First-principles data

OH-terminated amorphous InGaZnO4 (6.9 OH nm⁻²), reaction O-H* + O-TiCl3* → (O)2TiCl2* + HCl (later ligand exchange; following O-H* + TiCl4 → O-TiCl3* + HCl; the grafted Ti is bonded to one O and one OH of the surface), slab area 1.16 nm² per cell
functional: RPBE//r²SCAN+rVV10
remark: r2SCAN+rVV10 missed its lab check on barriers; one patch of a glass that a learned potential made
activation barrier: 0.18 eV
reverse barrier (from the adsorbed products): 0.39 eV
overall barrier (largest rise from any state to a later one, desorption included): 0.18 eV

otherwise H-covered 4H-SiC(000-1), reaction GeH4(g) → GeH3* + H* (dissociative adsorption) at two neighbouring top atoms (bare C and bare C), 0.98 nm² cell
functional: RPBE//r²SCAN+rVV10
remark: r2SCAN+rVV10 missed its lab check on barriers; a lower path may exist; a spin crossing wasn't calculated; its electronic state is in doubt; the saddle covers only part of the step
activation barrier (from the adsorbed state): 0.05 eV
transition-state energy (relative to the separated reactants): 0.19 eV
reverse barrier: 3.62 eV
overall barrier (largest rise from any state to a later one): 0.19 eV

CaF2(111) slab, ligand transfer F* + SiHCl(CH3)2 → Cl* + SiHF(CH3)2, which hands Cl to a top Ca atom (originally bonded to 7 F), 1.52 nm^2 surface supercell
functional: r²SCAN+rVV10
remark: this method missed its lab check on barriers; a barrierless path may exist; a lower path may exist
activation barrier (from the adsorbed state): 0.56 eV
transition-state energy (relative to the separated reactants): 0.14 eV
reverse barrier (from the adsorbed products): 1.18 eV
overall barrier (largest rise from any state to a later one, desorption included): 0.56 eV

(101)-oriented α-cristobalite SiO2 with 4.9 single surface silanol groups per square nanometer, etch step (*NH)2(*O)SiF + HF(g) + NH3(g) → (*NH)2SiF2 + *OH + NH3(g) (HF breaking the Si-O back bond, with NH3 as the proton's relay; NH in place of two of the site's O neighbours), supercell cross-section 1.63 nm²
functional: HSE06-D3(BJ)//r²SCAN+rVV10 with a CCSD(T) cluster correction
remark: r2SCAN+rVV10 missed its lab check on barriers; a higher saddle may lie on the way; a proton is already shared or passed in the adsorbed state; the products lie above the transition state; the saddle covers only a later part of the step
activation barrier (from the adsorbed state): 1.38 eV

glassy HfF4, ligand transfer F* + Zn(CH3)2 → CH3* + ZnF(CH3), which hands CH3 to a top Hf atom (originally bonded to 6 F), 1.39 nm^2 surface supercell
functional: rev-vdW-DF2//r²SCAN+rVV10
remark: r2SCAN+rVV10 missed its lab check on barriers; one site of one small amorphous model
activation barrier (from the start of the path): 0.10 eV
transition-state energy (relative to the separated reactants): -0.24 eV
reverse barrier (from the adsorbed state): 0.11 eV
overall barrier (largest rise from any state to a later one, desorption included): 1.48 eV

monolayer WSe2, etch step ClF3(g) → ClF2 (near the surface, with no covalent bond to it) + F (on 1 Se), where the ClF2 is held as an anion (ClF3 breaking its Cl-F bond), 1.51 nm² cell
functional: RPBE//r²SCAN+rVV10
remark: not checked against measurements
activation barrier (from the adsorbed state): 0.04 eV
transition-state energy (relative to the separated reactants): 0.03 eV
reverse barrier: 0.13 eV

pristine IrO2(110) surface, etch step *Ir + *OH + HF(g) → *Ir-F + H2O(g) (HF turning OH into H2O; once the site has reacted with 1 HF), 1.20 nm^2 surface supercell
functional: rev-vdW-DF2//r²SCAN+rVV10
remark: not checked against measurements; its electronic state is in doubt; the saddle covers only part of the step
activation barrier (from the adsorbed state): 0.14 eV
transition-state energy (relative to the separated reactants): -0.84 eV

otherwise clean Si(001)-2×1, reaction CH3* + H* → CH4(g) (recombinative desorption) at facing atoms of two dimer rows (Si-CH3 and Ge-H), slab area 2.36 nm² per cell
functional: RPBE//r²SCAN+rVV10
remark: r2SCAN+rVV10 missed its lab check on barriers; a bare dimer is flat rather than buckled in some state; a spin crossing wasn't calculated
activation barrier: 2.51 eV

bare ZrN(100), etch step *Zr + *NH2 + HF(g) → *Zr-F + NH3(g) (HF turning NH2 into NH3; once the site has reacted with 2 HF), 1.36 nm² cell
functional: RPBE//r²SCAN+rVV10
remark: not checked against measurements
activation barrier (from the adsorbed state): 0.26 eV
transition-state energy (relative to the separated reactants): -0.11 eV

clean InP(111)A-2×2, reaction Sb(CH3)3(g) → Sb(CH3)2* + CH3* (dissociative adsorption; Sb(CH3)2 goes to the P atom and CH3 to the In atom) at two bonded surface atoms (bare In and bare P), 1.80 nm² cell
functional: r²SCAN+rVV10
remark: this method missed its lab check on barriers; a higher saddle may lie on the way; a spin crossing wasn't calculated; its electronic state is in doubt; the path was followed in a higher electronic state
activation barrier (from the adsorbed state): 1.73 eV
transition-state energy (relative to the separated reactants): 0.97 eV
reverse barrier (from an intermediate): 1.44 eV

InAs (110) surface, otherwise clean, reaction C2H5* + H* → C2H6(g) (recombinative desorption) at two bonded surface atoms (In-C2H5 and As-H), periodic surface cell, 1.57 nm²
functional: HSE06-D3(BJ)//r²SCAN+rVV10
remark: r2SCAN+rVV10 missed its lab check on barriers
activation barrier: 1.51 eV
reverse barrier (from the adsorbed products): 2.25 eV

otherwise clean Ge(001) surface in its 2×1 reconstruction under −3.0% in-plane strain, reaction SiH3* → SiH2* + H* (decomposition of an adsorbed fragment; the group's H moves to a surface Ge atom that is three or more bonds from its site, and its Si atom bonds to a surface Ge atom that is two bonds from its site) at the two atoms of one dimer (Ge-SiH3 and Ge-H), periodic surface cell, 2.41 nm²
functional: HSE06-D3(BJ)//r²SCAN+rVV10
remark: r2SCAN+rVV10 missed its lab check on barriers; a lower path may exist; a state with two lone dangling bonds may have a lower, spin-polarized form
activation barrier: 1.61 eV
reverse barrier: 1.34 eV

bare wurtzite ZnO(10-10), reaction GaMe3 → GaMe2* + Me* (dissociative adsorption), 1.34 nm² cell
functional: HSE06-D3(BJ)//r²SCAN+rVV10
remark: r2SCAN+rVV10 missed its lab check on barriers; a lower path may exist
activation barrier (from the adsorbed state): 0.60 eV
transition-state energy (relative to the separated reactants): -1.22 eV
reverse barrier: 0.54 eV

H-terminated GaN(0001)-(2×2) with N adatoms, reaction SiH2Cl2(g) + H* → SiH2Cl* + HCl(g) (exchange with a surface group; the molecule's Cl atom bonds to the surface group's H atom, and the rest of the molecule stays on the surface) at a surface N adatom, periodic surface cell, 1.05 nm²
functional: r²SCAN+rVV10
remark: not checked against measurements; a higher saddle may lie on the way; the saddle covers only a later part of the step; the saddle may be that of another motion
activation barrier (from the start of the path): 2.48 eV
transition-state energy (relative to the separated reactants): -0.52 eV
overall barrier (largest rise from any state to a later one, desorption included): 2.90 eV

amorphous HfO2 film surface carrying 6.7 fluorine atoms per nm², ligand transfer F* + CCl4 → Cl* + CFCl3, which hands Cl to a top Hf atom (originally bonded to 5 F and 1 O), 1.19 nm^2 surface supercell
functional: HSE06-D3(BJ)//r²SCAN+rVV10
remark: r2SCAN+rVV10 missed its lab check on barriers; its electronic state is in doubt; one patch of a glass that a learned potential made; the barrier may be largely the molecule's release from another site; the saddle may be that of another motion; the surface is metastable, as it has a lower form
activation barrier (from the adsorbed state): 1.62 eV
transition-state energy (relative to the separated reactants): 0.78 eV
reverse barrier (from the adsorbed products): 1.59 eV
overall barrier (largest rise from any state to a later one, desorption included): 1.62 eV

adsorbate-free m-ZrO2(001), etch step CH2F2(g) → CH2F (on 1 O and 1 Zr) + F (on 2 Zr), with the surface's Zr-O parted (CH2F2 breaking its C-F bond), 1.07 nm^2 surface supercell
functional: RPBE//r²SCAN+rVV10
remark: not checked against measurements; the surface is metastable, as it has a lower form
activation barrier (from the adsorbed state): 1.26 eV
transition-state energy (relative to the separated reactants): 1.28 eV
reverse barrier: 3.40 eV

pristine Rh(111) surface, reaction SiCl4 → SiCl3* + Cl* (dissociative adsorption), periodic surface cell, 0.99 nm²
functional: rev-vdW-DF2//r²SCAN+rVV10
remark: r2SCAN+rVV10 missed its lab check on barriers; its electronic state is in doubt; r2SCAN+rVV10's magnetism here may be an artefact
activation barrier (from the adsorbed state): 0.30 eV
transition-state energy (relative to the separated reactants): -0.21 eV
reverse barrier: 2.02 eV
overall barrier (largest rise from any state to a later one): 0.30 eV

hydroxylated hexagonal La2O3(0001), with 10.0 OH per nm², reaction O-Ta(NMe2)4* + H2O → O-Ta(NMe2)3(OH)* + HNMe2 (co-reactant's ligand exchange; following O-H* + Ta(NMe2)5 → O-Ta(NMe2)4* + HNMe2; the grafted Ta is bonded to one O of the surface), 1.20 nm² cell
functional: r²SCAN+rVV10
remark: this method missed its lab check on barriers; a higher saddle may lie on the way; the barrier may be largely the molecule's release from another site
activation barrier (from the adsorbed state): 0.83 eV
transition-state energy (relative to the separated reactants): -0.05 eV
reverse barrier (from the adsorbed products): 0.98 eV

bare InN(10-10) surface, reaction CBr4(g) → CBr3* + Br* (dissociative adsorption; CBr3 goes to the In atom and Br to the N atom) at two bonded surface atoms (bare In and bare N), periodic surface cell, 1.61 nm²
functional: rev-vdW-DF2//r²SCAN+rVV10
remark: r2SCAN+rVV10 missed its lab check on barriers
activation barrier (from the adsorbed state): 0.65 eV
transition-state energy (relative to the separated reactants): -0.43 eV
reverse barrier: 1.26 eV

ScF3(100) at its fivefold site, ligand transfer F* + Al(C2H5)3 → C2H5* + AlF(C2H5)2, which hands C2H5 to a top Sc atom (originally bonded to 5 F), 1.62 nm² cell
functional: HSE06-D3(BJ)//r²SCAN+rVV10
remark: r2SCAN+rVV10 missed its lab check on barriers; no saddle was found; the product has a lower form
activation barrier (from the adsorbed state): 3.31 eV

clean (111) face of In2O3 in the bixbyite structure, etch step *OH + *OH → *O + H2O(g) (H2O forming from OH and a neighbouring OH; once the site has reacted with 2 HF), supercell cross-section 1.78 nm²
functional: r²SCAN+rVV10
remark: not checked against measurements; the initial surface may have a lower form
activation barrier: 1.52 eV

HfSiO4 glass, reaction Si-O + H2S → Si-SH + H-O of one molecule with one Si-O bond, one 1.61 Å target bond screened for a low TS and a low product, attacked Si coordinated by 4 O, leaving O coordinated by 1 Si and 1 Hf at 137° to the bond
functional: r²SCAN on r²SCAN+rVV10 geometries
remark: barely checked against measurements; a learned potential made the glass; other bonds change too; probably about 0.2 eV too low, to judge by coupled cluster on molecules; the search is unsure in glasses with a metal; the highest of 2 saddles; includes the molecule's move from another atom, where it may react more easily; the attacked bond doesn't fully break; a higher saddle may lie on the way
activation barrier (from the molecule's lowest state beside the bond): 0.58 eV

pristine Ag(111) surface, reaction ZnEt2 → ZnEt* + Et* (dissociative adsorption), periodic surface cell, 1.15 nm²
functional: RPBE//r²SCAN+rVV10
remark: r2SCAN+rVV10 missed its lab check on barriers
activation barrier (from the adsorbed state): 0.28 eV
transition-state energy (relative to the separated reactants): 0.82 eV
reverse barrier: 0.14 eV
overall barrier (largest rise from any state to a later one): 0.82 eV

bare α-Al2O3(1-102), etch step CH2F2(g) → CH2F (on 1 Al and 1 O) + F (on 1 Al) (CH2F2 breaking its C-F bond), 1.22 nm² cell
functional: RPBE//r²SCAN+rVV10
remark: not checked against measurements
activation barrier (from the adsorbed state): 1.27 eV
transition-state energy (relative to the separated reactants): 1.26 eV
reverse barrier: 2.36 eV

(2×1)-reconstructed Si(100) carrying one F on every dimer atom, etch step F(g) → F (on its neighbour Si), with none of the surface's bonds parted (the first reaction of F• near the C-Si back bond of (*Si)2(*SiF)CF; C in place of the reacting Si atom), 1.18 nm^2 surface supercell
functional: r²SCAN+rVV10
remark: this method missed its lab check on barriers; another bond may react more easily; no saddle was found; semilocal DFT tends to lower or remove radicals' barriers
activation barrier (from the start of the path): 0.00 eV

W(110)-(2×1)-O surface (0.5 ML, threefold hollow sites), reaction SiH3(NiPr2) → SiH3* + NiPr2* (dissociative adsorption), periodic surface cell, 1.13 nm²
functional: RPBE//r²SCAN+rVV10
remark: r2SCAN+rVV10 missed its lab check on barriers; a barrierless path may exist
activation barrier (from the adsorbed state): 2.53 eV
transition-state energy (relative to the separated reactants): 2.75 eV
reverse barrier: 0.76 eV
overall barrier (largest rise from any state to a later one): 2.75 eV

bare Co(0001), reaction OMe* → H2C=O* + H* (ligand's decomposition on a metal; following MeOH → OMe* + H), 0.84 nm² cell
functional: r²SCAN+rVV10
activation barrier: 0.93 eV
reverse barrier: 0.33 eV

hydroxylated anatase TiO2(001), with 4.7 terminal OH per nm², reaction O-H* + ZrCl4 → O-ZrCl3* + HCl (first ligand exchange), 1.28 nm² cell
functional: RPBE//r²SCAN+rVV10
remark: r2SCAN+rVV10 missed its lab check on barriers
activation barrier (from the adsorbed state): 0.44 eV
transition-state energy (relative to the separated reactants): 1.03 eV
overall barrier (largest rise from any state to a later one, desorption included): 1.03 eV

bare θ-TaN(0001), ending in Ta, etch step SF6(g) → 3 F (each on 1 Ta) + SF3 (near the surface, with no covalent bond to it), where the SF3 is held as a cation (SF6 breaking its S-F bond), 0.89 nm² cell
functional: r²SCAN+rVV10
remark: not checked against measurements; the surface is metastable, as it has a lower form
activation barrier (from the adsorbed state): 0.12 eV
reverse barrier: 5.09 eV
overall barrier (largest rise from any state to a later one): 0.12 eV

H:Si(111) surface, reaction Cl(g) + H* → HCl(g) (abstraction by a radical) at a surface Si atom, slab area 1.15 nm² per cell
functional: r²SCAN+rVV10
remark: this method missed its lab check on barriers; a lower path may exist; a state is metallic, and so sensitive to the k-mesh; other bonds change too; the surface has already gained unpaired spins
activation barrier (from the adsorbed state): 0.75 eV

β-Si3N4(0001) with NH2 at 6.0 × 10¹⁴ cm⁻² and NH at 6.0 × 10¹⁴ cm⁻², reaction N-H* + Al2Me6 → N-Al2Me5* + CH4 (first ligand exchange), slab area 1.50 nm² per cell
functional: HSE06-D3(BJ)//r²SCAN+rVV10 with a ωB97M-V cluster correction
remark: r2SCAN+rVV10 missed its lab check on barriers; a lower path may exist
activation barrier (from the adsorbed state): 1.56 eV
transition-state energy (relative to the separated reactants): 0.29 eV
reverse barrier (from the adsorbed products): 1.37 eV

hydroxylated rutile SnO2(110) with 4.7 terminal and 4.7 bridging OH groups per nm², reaction O-H* + GaCl3 → O-GaCl2* + HCl (first ligand exchange), periodic surface cell, 1.29 nm²
functional: RPBE//r²SCAN+rVV10
remark: r2SCAN+rVV10 missed its lab check on barriers; a lower path may exist; other bonds change too; sensitive to the slab's thickness
activation barrier (from the adsorbed state): 1.04 eV
overall barrier (largest rise from any state to a later one, desorption included): 1.04 eV